First-principles data

Task: estimate the PBEsol result for In5PSb4 (Cmmm) (at 3 GPa).
Answer: average volume per atom 24.2 A^3/atom

Task: estimate the PET-OMat-S (machine-learned potential) result for CoNi5Si3 (I-4m2).
Answer: formation energy per atom -0.40 eV/atom

Task: estimate the HSE06+D3 result for Bi3SbSe2Te4 (#6) (under biaxial strain of +2% in the (010) plane, other dimensions fixed).
Answer: theoretical lowest direct bandgap 0.713 eV

Task: estimate the PBEsol result for Ba2Ni4In3Ga (#115).
Answer: theoretical density 7.314 g/cm³, mean NN distance 2.724 angstrom, unit-cell parameter a 4.558 angstrom, unit-cell parameter c 10.09 angstrom and average distance from the Ni site to its first coordination shell 2.582 angstrom

Task: estimate the optB88-vdW result for MnRh (Pm-3m).
Answer: magnetization M 2.03 μB per atom

Task: estimate the PBEsol result for Pb4SnSe3Te2 (#107) ((001)-plane biaxial strain: -2%).
Answer: E(ε) − E(0) 11.10 meV atom⁻¹ and ⟨σ_∥⟩ (tension positive) -3.061 GPa

Q: What does r2SCAN give for Sc6TeSe (Amm2) (+1% biaxial strain in the (001) plane)?
A: The longest Sc–neighbour distance in the first coordination sphere is 3.404 angstrom and the strain perpendicular to the (001) plane is -0.662 %.

Task: estimate the SevenNet-l3i5 (machine-learned potential) result for Mo2WGa3O12 (C2/m).
Answer: incompressibility 179 GPa

Q: What does MACE-MPA-0 (machine-learned potential) give for PbSnMgTe3 (C2/m) (C2 order with 57% unlike pairs)?
A: The G_VRH is 21.04 GPa, the aggregate Young's modulus Y (VRH) is 53.45 GPa, the frequency of the highest optical mode at Γ in the computed cell is 167.6 cm^-1, the polycrystalline Poisson's ratio ν (Hill average) is 0.271, the polycrystalline longitudinal elastic wave velocity v_l is 3.229 km s⁻¹ and the S-wave velocity of the polycrystalline material is 1.811 km s⁻¹.

Q: What does r2SCAN give for RhCo4 (#87)?
A: The magnetization M is 1.67 μB per atom.

Q: What does SOGGA give for Nb2Se (P4/nmm) (+1% biaxial strain in the (001) plane)?
A: The density of states N(E) averaged over approximately E_F ± 0.2 eV is 0.630 states/eV per atom.

Task: estimate the optB86b-vdW result for PdZn2Al (P63/mmc).
Answer: formation energy per atom -0.38 eV/atom

Task: estimate the SCAN+rVV10 result for Fe14CoNi (I4/mmm) (remark: doubtful: it includes the strain energy of another functional's geometry).
Answer: formation energy per atom -0.07 eV/atom

Task: estimate the LDA result for IrMn (#123) ((001)-plane biaxial strain: +1%).
Answer: density of states N(E) averaged over approximately E_F ± 0.4 eV 0.988 states/eV per atom, largest single-site spin moment (m_max) 1.658 μB, magnetocrystalline anisotropy energy (MAE, easy axis positive) 0.315 meV atom⁻¹, volumetric magnetocrystalline anisotropy K_mc (positive for easy axis, negative for easy plane) 4.068 MJ/m³, M_orb for the most magnetic atomic species 0.043 μB and E(ε) − E(0) 4.037 meV atom⁻¹

Task: estimate the PBEsol result for NiBeZn2S4 (#121).
Answer: formation energy per atom -0.67 eV/atom

Q: What does PBEsol give for Cu4Zn2SiGeS4Te4 (#38)?
A: The average volume per atom is 21.9 A^3/atom.

Q: What does PBEsol give for RuCo5 (#189)?
A: The elastic stiffness coefficient c13 is 123.6 GPa, the elastic stiffness coefficient c33 is 441.4 GPa, the elastic stiffness coefficient c44 is 114.0 GPa, the largest single-site spin moment (m_max) is 1.342 μB, the polycrystalline Poisson's ratio ν (Hill average) is 0.269 and the polycrystalline longitudinal elastic wave velocity v_l is 6.340 km s⁻¹.

Q: What does DD-r2SCANH give for BaTeCl6 (#5)?
A: The theoretical lowest direct bandgap is 3.686 eV.

Task: estimate the SevenNet-l3i5 (machine-learned potential) result for NaIn3P2Te2 (#115) (at the lattice parameters of AgIn3P2Te2).
Answer: G_VRH 7.24 GPa, aggregate Young's modulus Y (VRH) 20.63 GPa, elastic stiffness coefficient c11 71.09 GPa, elastic stiffness coefficient c12 28.60 GPa, elastic stiffness coefficient c13 36.71 GPa and elastic stiffness coefficient c33 63.40 GPa

Q: What does r2SCAN give for CoCu3 (#221) (spin-parallel state) (remark: doubtful)?
A: The average volume per atom is 11.6 A^3/atom.

Task: estimate the MACE-MPA-0 (machine-learned potential) result for TaMnRu6 (P4/mmm).
Answer: G_VRH 119.8 GPa, aggregate Young's modulus Y (VRH) 311.7 GPa, elastic stiffness coefficient c11 439.7 GPa, elastic stiffness coefficient c12 140.0 GPa, elastic stiffness coefficient c13 207.1 GPa and elastic stiffness coefficient c33 363.1 GPa

Task: estimate the r2SCAN result for GeSiO4 (Cmmm).
Answer: formation energy per atom -2.33 eV/atom

Task: estimate the SevenNet-l3i5 (machine-learned potential) result for Li3AcBi2 (#164).
Answer: formation energy per atom -0.69 eV/atom

Q: What does r2SCAN give for PtPdFe3 (#107)?
A: The magnetization M is 1.86 μB per atom.